First-principles data

monoclinic ordered Sc₀.₈Al₀.₂N (C2/m, No. 12) by DFT (LDA) → E_f -2.37 eV per atom
monoclinic WTi₃Si₈ (Cm, No. 8) by PET-OMat-S (machine-learned potential) (remark: without LO-TO splitting) → ω_max(Γ) 441 cm^-1
Mg2Zn4S3Te3 (P3m1) by PET-OMat-S (machine-learned potential) → E_f -0.79 eV per atom
monoclinic HfSSe (C2/m, No. 12) by PET-OMat-S+D3(BJ) (machine-learned potential) → lowest zone-center optical phonon frequency (negative if imaginary) 55.37 cm^-1
tetragonal Pb₂NaTlI₆ (P4/mmm, No. 123) by DFT-PBEsol → E_f -0.73 eV per atom
rhombohedral NbTaLi₂O₆ (R3, No. 146), +2.4% uniaxial strain along [1-100] by DFT-PBEsol → a 5.225 Å, c-axis lattice parameter 13.72 Å, theoretical density 5.978 g/cm³, average distance from each atom to its closest neighbor 1.932 Å, d_min(Li–first shell) 2.039 Å, maximum first-shell bond length around lithium 2.322 Å
rhombohedral ZrSi₅C₄Ge₂ (R3, No. 146) by DFT-r2SCAN → hole conductivity effective mass (directional harmonic mean) 0.413 m_0
ZrGeO4 (Cmmm) by DFT (LDA) → CBM effective mass 0.34 m_0
tetragonal In₂NP (P-4m2, No. 115) by RPBE → E_f 0.06 eV per atom
Li2Ga2Se3Te (P3m1) by DFT (LDA) → electronic DOS in a window of about ±0.2 eV centered on the Fermi energy 0.368 states/eV per atom
orthorhombic WO₂Cl₂ (Pmc2₁, No. 26), -3% uniaxial strain along [100] by r2SCAN+rVV10 (remark: doubtful) → hole conductivity effective mass (directional harmonic mean) 1.559 m_0
trigonal ScGe₂SbSe₅ (P3m1, No. 156) by rVV10 → calculated bandgap 0.61 eV
rhombohedral ReSTe (R3m, No. 160) by PBE+D3(BJ) → theoretical density 9.528 g/cm³, average distance from each atom to its closest neighbor 2.501 Å, a 3.230 Å, c-axis lattice parameter 20.02 Å, average distance from the Re site to its 6 nearest neighbors 2.574 Å
rhombohedral HgMgSeTe (R3m, No. 160), -3% uniaxial strain along [1-100] by DFT-PBEsol (remark: without LO-TO splitting) → ω_max(Γ) 255 cm^-1
monoclinic ordered PtGe₀.₃₇₅Si₀.₆₂₅ (Pm, No. 6), +0.5% biaxial strain in the (001) plane by DFT-PBEsol → cell volume per atom 15.5 Å^3/atom
cubic NbWCdKO₆ (F-43m, No. 216) by RPBE (remark: doubtful: it includes the strain energy of another functional's geometry) → E_f -1.82 eV per atom
cubic Cs₂GeCl₆ (Fm-3m, No. 225), -2.25% biaxial strain in the (001) plane, other dimensions held by DFT-PBEsol → calculated minimum direct band gap 2.044 eV
tetragonal SnCd₄S₃Te₂ (I4mm, No. 107), at 0.5 GPa by DFT-r2SCAN → a 4.148 Å, c-axis lattice parameter 28.41 Å, theoretical density 6.248 g/cm³, average distance from each atom to its closest neighbor 2.670 Å, d_min(Te–first shell) 2.943 Å, maximum first-shell bond length around tellurium 2.950 Å
hexagonal Bi₂Au₃K₃ (P-6m2, No. 187) by PBE+D3(BJ) → electronic DOS in a window of about ±0.2 eV centered on the Fermi energy 0.320 states/eV per atom
monoclinic ordered In₀.₇₅Ga₀.₂₅P (Cm, No. 8), -0.5% uniaxial strain along [001] by DFT-r2SCAN → a 15.17 Å, lattice constant b 4.091 Å, c-axis lattice parameter 7.044 Å, theoretical density 4.607 g/cm³, average distance from each atom to its closest neighbor 2.458 Å, d_min(In–first shell) 2.507 Å
hexagonal close-packed Ru, +1% biaxial strain in the (0001) plane by EAM (force field) (remark: without LO-TO splitting) → ω_max(Γ) 334 cm^-1
2H-WTe₂ by HSE06@PBE → calculated minimum direct band gap 1.406 eV
tetragonal TiHfGe₂O₈ (I-4m2, No. 119) by DFT-PBE → theoretical density 6.016 g/cm³, average distance from each atom to its closest neighbor 1.825 Å, a 6.616 Å, c-axis lattice parameter 6.300 Å, average distance from the Ti site to its 8 nearest neighbors 2.150 Å
tetragonal NbTiCN (P4/mmm, No. 123) by DFT-PBEsol → lowest zone-center optical phonon frequency (negative if imaginary) 235.1 cm^-1